Calculated properties

Formula & Case & Theory & Remark & Energy relative to adsorbed H [eV] \\
\hline
subsurface H_i in Ru(10-11) & the most weakly bound atom of an adsorbed layer of 10.6 H atoms/nm² (7 per cell), with the others left on the surface, most stable site up to 2.15 Å deep & RPBE on rescaled rev-vdW-DF2 geometries & the same calculation in rev-vdW-DF2 missed its lab check on pure metals & 0.99 \\
subsurface H_i in Pd(111) & the most weakly bound atom of an adsorbed layer of 15.1 H atoms/nm² (9 per cell), with the others left on the surface, most stable site up to 2.15 Å deep & r2SCAN+rVV10 on rescaled rev-vdW-DF2 geometries & the same calculation in rev-vdW-DF2 missed its lab check on pure metals & 0.40 \\
subsurface interstitial H under the Ni/Si-terminated NiSi(010) surface & axes b < a < c, the most weakly bound atom of an adsorbed layer of 10.4 H atoms/nm² (6 per cell), with the others left on the surface, most stable site up to 2.15 Å deep & rev-vdW-DF2 & this method missed its lab check on pure metals & 0.91 \\
Si-terminated ZrSi2(021) with subsurface interstitial H & axes c < a < b, the most weakly bound atom of an adsorbed layer of 9.8 H atoms/nm² (6 per cell), with the others left on the surface, most stable site up to 2.58 Å deep & RPBE on rescaled rev-vdW-DF2 geometries & the same calculation in rev-vdW-DF2 missed its lab check on pure metals & 0.97 \\
subsurface H_i at the Si-terminated hexagonal MoSi2(10-11) surface & the most weakly bound atom of an adsorbed layer of 9.8 H atoms/nm² (7 per cell), with the others left on the surface, most stable site 2.15 to 4.3 Å deep & rev-vdW-DF2 & this method missed its lab check on pure metals & 1.32 \\
interstitial H beneath the N-terminated (10-11) surface of ε-TaN & the most weakly bound atom of an adsorbed layer of 9.5 H atoms/nm² (8 per cell), with the others left on the surface, most stable site 2.15 to 4.3 Å deep & BEEF-vdW on rescaled rev-vdW-DF2 geometries & the same calculation in rev-vdW-DF2 missed its lab check on pure metals & 0.89 \\